We ran PBEsol on BaIn2Ga2 intermetallic (space group I4/mmm) and found that its K0 is 48 GPa.